- K2HgTe2 (C2/m), (010) facet, film thickness 10.6 Å: HISS electron affinity 2.60 eV
- TiCoAl4, (010) film, about 10 Å thick (on the ordered crystal's own axes): LDA work function Φ 4.40 eV
- HfTa2N (P4/nmm), Sn substituting for Hf, 1 in 8: PET-OMat-S (machine-learned potential) substitution energy 4.96 eV
- Mg5Si3 (I4/mcm), lead substituting for silicon (5-fold site), dopant: Pb, 8.33%: N12 density of states within about 0.4 eV of the Fermi energy 0.352 states/eV per atom
- Ta3B4 (Immm), vanadium substituting for tantalum (12-fold site), site fraction 1/15: r²SCAN+D3(BJ) substitution energy 0.25 eV
- ordered LaAs0.5Sb0.125P0.375 (I4/mmm): PET-MAD-S 1.6 (machine-learned potential) shear sound speed (polycrystalline) 2.720 km s⁻¹, Debye temperature from elastic constants 290.9 K
- Sc3PdCu8 (P3m1), neutral palladium on the copper site (site 1 of 4), relative to the pure elements, supercell of 36 atoms: r²SCAN+SOC (remark: doubtful: it includes the strain energy of another functional's geometry) energy of formation -0.82 eV
- FeRh4Si2 (R-3m), (10-11) facet, film thickness 3.5 Å: PBEsol net magnetic moment μ 0.68 μB per atom
- LaScCu3Ni (P3m1): PET-OMat-S (machine-learned potential) heat of formation -0.26 eV atom⁻¹
- MoCo2, (001) slab, approximately 8 Å in thickness, {0001}-oriented in the parent hexagonal frame, nickel in place of the outermost cobalt: HSE06 net magnetic moment μ 0.85 μB per atom
- Fe2Si (P-3m1), bismuth substituting for silicon, site fraction 1/12: PET-OMat-S (machine-learned potential) substitution energy 4.52 eV
- ordered Ti2ZnAl1.5Ga1.5 (Cm): r2SCAN heat of formation -0.46 eV atom⁻¹
- CoI3 (R-3): GW (G₀W₀@r²SCAN) calculated minimum direct band gap 2.081 eV
- Cd2Zn5Te7 (R3m): HSE06 calculated largest gap near EF 1.797 eV, calculated highest occupied to lowest unoccupied eigenvalue gap 1.797 eV
- Mg3BN3 (P4/mmm), Hg substituting for B, 1 in 8: r2SCAN cell length a 3.079 angstrom, lattice parameter c 8.061 angstrom, mean distance between the dopant and its 2 nearest neighbours 1.974 angstrom, relative change in volume per atom 2.361 %
- TiRhPtAu (I-4m2), (100) surface, 11.9 Å film: vdW-DF3-opt1 work function Φ 4.86 eV
- HgZn2SeTe2 (P1), neutral vacancy on the selenium sublattice (site 1 of 2), 24-atom simulation cell: HSE06 calculated largest gap near EF 1.323 eV, calculated highest occupied to lowest unoccupied eigenvalue gap 1.323 eV
- MgScRhZn (F-43m), (110) surface, 11.3 Å film: LDA (remark: doubtful: it includes the strain energy of another functional's geometry) surface formation energy 1.64 J/m²
- Ir4Co5 (I4/mmm), (110) facet, film thickness 11.0 Å: optPBE-vdW net magnetic moment μ 0.88 μB per atom
- InSn (P-6m2), (11-20) surface, 9.7 Å film: HSE06 (remark: doubtful) density of states within about 0.2 eV of the Fermi energy 0.510 states/eV per atom
- CsAcSSe (R3m), (11-20) facet, film thickness 4.5 Å: r2SCAN electron affinity 1.84 eV
- Ga2V2O7 (C2/m), (010) surface, 4.3 Å film: LDA maximum spin magnetic moment on a single atom 0.828 μB
- Ti4CuSi4 (C2/m), (010) facet, film thickness 5.4 Å: LDA density of states within about 0.2 eV of the Fermi energy 1.055 states/eV per atom
- In3GaAl3P7 (Cm), neutral P vacancy (site 3 of 7), 42-atom cell: r2SCAN average nearest-neighbor outward relaxation at the defect site -0.160 angstrom, greatest distance moved by any host atom 0.749 angstrom